sapphire (Al2O3), aluminum monovacancy neighboring a chlorine atom occupying an oxygen lattice site, charge -1, spin 1/2, about C1 symmetry, nucleus: Al with 6 O at 1.76 to 2.08 Å, 1.95 Å from the atom with the most spin | PBEsol on HSE06 geometries (remark: the isotropic part lacks core polarization) | isotropic ²⁷Al hyperfine coupling a -13.3 MHz | axial ²⁷Al hyperfine coupling b (A∥ = a + 2b) 0.61 MHz